Calculated properties

crystal & space group & system & theory & E_surf [J m⁻²] \\
\hline
rhombohedral Pt3Te2 & #155 & (10-11) surface plane & DFT-r2SCAN & 0.61 \\
rhombohedral ReTa15Ag16O48 & #148 & (012) surface plane & DFT-r2SCAN & 1.22 \\
Sc3RuC4 & Immm & (001) surface & r2SCAN+rVV10 & 2.14 \\
cubic GaSc3O & #221 & (111) surface plane & DFT-r2SCAN & 1.39 \\
La6As5Te & C2/m & (10-1) surface & DFT-PBEsol & 0.63 \\
monoclinic Mg2Na3SbO6 & #12 & (131) surface plane & DFT-r2SCAN & 0.95 \\
orthorhombic Th5Gd & #65 & (100) surface plane & DFT-r2SCAN & 1.13 \\
tetragonal Pd8Ge & #139 & (100) surface plane & RPBE & 1.15 \\
Nb2Al & P42/mnm & (210) surface & DFT-r2SCAN & 2.40 \\
tetragonal Zn4Pt2Sr & #136 & (100) surface plane & DFT-r2SCAN & 0.99 \\
cubic In2RhLi & #225 & (111) surface plane & DFT-PBEsol & 0.98 \\
monoclinic Sc3LaSe6 & #11 & (20-1) surface plane & r2SCAN+rVV10 & 0.69 \\
chalcopyrite NaPN2 & I-42d & (101) surface & DFT-r2SCAN & 1.82 \\
tetragonal Cd3MgS4 & #115 & (114) surface plane & DFT-r2SCAN & 0.52 \\
Sr2Nb5O9 & P4/mmm & (001) surface, another cut & DFT-r2SCAN & 1.30 \\
monoclinic Y8C3O2 & #12 & (110) surface plane & DFT-r2SCAN & 1.17 \\
orthorhombic CoFeB2 & #26 & (112) surface plane & DFT-r2SCAN & 2.42 \\
orthorhombic Ir4MnV3 & #65 & (221) surface plane & DFT-r2SCAN & 2.39 \\
orthorhombic GaPdSc & #62 & (100) surface plane & DFT-PBEsol & 1.52 \\
rhombohedral TiFe3Bi3SrO12 & #146 & (10-14) surface plane & r2SCAN+U & 0.85 \\
rhombohedral YKTe2 & #166 & (10-11) surface plane & r2SCAN+rVV10 & 0.55 \\
tetragonal GaCd2CuTe4 & #121 & (102) surface plane & DFT-r2SCAN & 0.31 \\
hexagonal AlLuO3 & #185 & (21-30) surface plane & DFT-r2SCAN & 1.18 \\
TlAuBr4 & C2/c & (110) surface & r2SCAN+rVV10 & 0.23 \\